First-principles data

Q: What does r2SCAN+D3(BJ) give for LaYGaZn (space group F-43m, no. 216)?
A: The density of states N(E) averaged over approximately EF ± 0.2 eV is 0.756 states/eV per atom and the avg. Fermi velocity vF is 3.261 10⁵ m/s.

Q: What does DFT-r2SCAN give for Y2NO (space group R-3m, no. 166) (in the unit cell of Sc2NO)?
A: The density of states N(E) averaged over approximately EF ± 0.2 eV is 0.186 states/eV per atom, the avg. Fermi velocity vF is 10.02 10⁵ m/s, the directionally averaged bare plasma frequency is 7.136 eV, the in-plane Drude plasma frequency is 7.158 eV, the intraband plasma energy for polarisation parallel to the c axis is 7.093 eV and the product of resistivity and electron mean free path, averaged over directions is 10.75 10⁻¹⁶ Ω m².

Q: What does DFT-r2SCAN give for RhCu2 (space group Immm)?
A: The density of states N(E) averaged over approximately EF ± 0.2 eV is 1.018 states/eV per atom, the avg. Fermi velocity vF is 3.186 10⁵ m/s, the directionally averaged bare plasma frequency is 5.672 eV and the product of resistivity and electron mean free path, averaged over directions is 7.429 10⁻¹⁶ Ω m².

Q: What does DFT-r2SCAN give for CoAg7 (space group I4/mmm) (remark: not the ground state)?
A: The density of states N(E) averaged over approximately EF ± 0.2 eV is 0.296 states/eV per atom, the spin polarization near the Fermi level is -9.79 % and the maximum spin magnetic moment on a single atom is 2.030 μB.

Q: What does DFT-r2SCAN give for Mg3ZnCd (space group Imm2, no. 44) (external pressure of 1.5 GPa)?
A: The density of states N(E) averaged over approximately EF ± 0.2 eV is 0.273 states/eV per atom.

Q: What does DFT-r2SCAN give for Ta3Nb5Au2 (space group Amm2, no. 38)?
A: The density of states N(E) averaged over approximately EF ± 0.2 eV is 0.892 states/eV per atom.

Task: estimate the DFT-r2SCAN result for Nb4Pt (space group R-3m, no. 166).
Answer: density of states N(E) averaged over approximately EF ± 0.2 eV 1.008 states/eV per atom

Task: estimate the r2SCAN+SOC result for La2Ag3AuSi4 (space group C222, no. 21).
Answer: density of states N(E) averaged over approximately EF ± 0.2 eV 0.240 states/eV per atom

Q: What does DFT-r2SCAN give for Au7Pt (space group Fm-3m, no. 225)?
A: The density of states N(E) averaged over approximately EF ± 0.2 eV is 0.285 states/eV per atom.

Q: What does DFT-r2SCAN give for RuCuAl6 (space group Fm-3m, no. 225) (remark: doubtful)?
A: The density of states N(E) averaged over approximately EF ± 0.2 eV is 0.357 states/eV per atom.

Q: What does SCAN give for MnGa (space group P213, no. 198) (external pressure of 10 GPa)?
A: The density of states N(E) averaged over approximately EF ± 0.2 eV is 0.564 states/eV per atom, the spin polarization near the Fermi level is -63.30 % and the maximum spin magnetic moment on a single atom is 3.130 μB.

Q: What does HISS give for Cu3S2 (space group R32)?
A: The density of states N(E) averaged over approximately EF ± 0.2 eV is 0.735 states/eV per atom.

Task: estimate the WC result for LaCu (space group P63/mmc, no. 194) (in the unit cell of LaIr).
Answer: density of states N(E) averaged over approximately EF ± 0.2 eV 1.317 states/eV per atom

Q: What does AM05 give for TaNb2Cr2Mo (space group Cmmm, no. 65) (biaxial ε∥ = -1.2%, (010) plane)?
A: The density of states N(E) averaged over approximately EF ± 0.2 eV is 0.780 states/eV per atom.

Task: estimate the rSCAN result for Zn2ScSn (space group P4/mmm, no. 123).
Answer: density of states N(E) averaged over approximately EF ± 0.2 eV 0.276 states/eV per atom and avg. Fermi velocity vF 8.696 10⁵ m/s

Task: estimate the DFT-HSE06 result for LuZrTi2P2 (space group I4mm) (+1.5% biaxial strain in the (001) plane).
Answer: density of states N(E) averaged over approximately EF ± 0.2 eV 0.530 states/eV per atom, energy relative to the unstrained structure 6.957 meV atom⁻¹ and mean in-plane stress (negative in compression) 4.038 GPa

Q: What does AM05 give for BaMgAu2Ga (space group I-4m2)?
A: The density of states N(E) averaged over approximately EF ± 0.2 eV is 0.511 states/eV per atom.

Task: estimate the LAK result for RuNiCuAl2 (space group I4mm, no. 107) (ε_[110] = +1.2%, uniaxial).
Answer: density of states N(E) averaged over approximately EF ± 0.2 eV 0.426 states/eV per atom

Task: estimate the DFT (LDA) result for TaAu2 (space group I4/mmm, no. 139).
Answer: density of states N(E) averaged over approximately EF ± 0.2 eV 0.675 states/eV per atom and avg. Fermi velocity vF 3.914 10⁵ m/s

Q: What does PBEsol+SOC give for Mo2RuNi (space group Cmmm, no. 65)?
A: The density of states N(E) averaged over approximately EF ± 0.2 eV is 0.799 states/eV per atom.

Q: What does TM give for FeSi (space group Pm-3m, no. 221) (remark: doubtful: the average over energy may be far from the value at the Fermi level itself, and can even change the other way)?
A: The density of states N(E) averaged over approximately EF ± 0.2 eV is 0.278 states/eV per atom.

Task: estimate the DFT (LDA) result for D022-MgAl3.
Answer: density of states N(E) averaged over approximately EF ± 0.2 eV 0.387 states/eV per atom and avg. Fermi velocity vF 12.14 10⁵ m/s

Task: estimate the rev-vdW-DF2 result for TaSnSe2 (space group P-6m2) (-2.25% uniaxial strain along [1-100]).
Answer: density of states N(E) averaged over approximately EF ± 0.2 eV 0.424 states/eV per atom, avg. Fermi velocity vF 5.130 10⁵ m/s, energy relative to the unstrained structure 4.441 meV atom⁻¹ and longitudinal stress in uniaxial tension (+) or compression (−) -2.691 GPa

Q: What does DFT-r2SCAN give for Hf2Mo (space group I4/mmm, no. 139) (in the unit cell of Ti2Mo)?
A: The density of states N(E) averaged over approximately EF ± 0.2 eV is 1.210 states/eV per atom and the avg. Fermi velocity vF is 3.929 10⁵ m/s.

Q: What does DFT-PBEsol give for Fe3Rh (space group Pm-3m, no. 221) (remark: not the ground state)?
A: The density of states N(E) averaged over approximately EF ± 0.2 eV is 1.587 states/eV per atom, the avg. Fermi velocity vF is 3.164 10⁵ m/s, the spin polarization near the Fermi level is 12.78 % and the maximum spin magnetic moment on a single atom is 1.061 μB.

Task: estimate the MS2 result for δ-AuSn (space group P63/mmc, no. 194) (ε_[0001] = -0.5%, uniaxial).
Answer: density of states N(E) averaged over approximately EF ± 0.2 eV 0.322 states/eV per atom, avg. Fermi velocity vF 11.66 10⁵ m/s, energy relative to the unstrained structure 0.193 meV atom⁻¹ and longitudinal stress in uniaxial tension (+) or compression (−) -0.808 GPa

Q: What does r2SCAN+SOC give for Ir2Pt (space group Immm) (on the lattice of Ir2Ni)?
A: The density of states N(E) averaged over approximately EF ± 0.2 eV is 0.933 states/eV per atom and the avg. Fermi velocity vF is 5.281 10⁵ m/s.

Q: What does WC give for Co4Si (space group I4/m) (-1.5% uniaxial strain along [001])?
A: The density of states N(E) averaged over approximately EF ± 0.2 eV is 1.327 states/eV per atom, the spin polarization near the Fermi level is -54.29 % and the maximum spin magnetic moment on a single atom is 1.192 μB.

Q: What does DFT-HSE06 give for CrC (space group Cmcm)?
A: The density of states N(E) averaged over approximately EF ± 0.2 eV is 0.354 states/eV per atom and the avg. Fermi velocity vF is 4.951 10⁵ m/s.

Q: What does HSEsol give for CaZnGe (space group P4/nmm, no. 129)?
A: The density of states N(E) averaged over approximately EF ± 0.2 eV is 0.179 states/eV per atom.

Q: What does TM give for Au3InSb2 (space group I4/mmm, no. 139)?
A: The density of states N(E) averaged over approximately EF ± 0.2 eV is 0.402 states/eV per atom.

Task: estimate the PBEsol+SOC result for Mg3Ti4Al (space group P4/mmm, no. 123).
Answer: density of states N(E) averaged over approximately EF ± 0.2 eV 0.917 states/eV per atom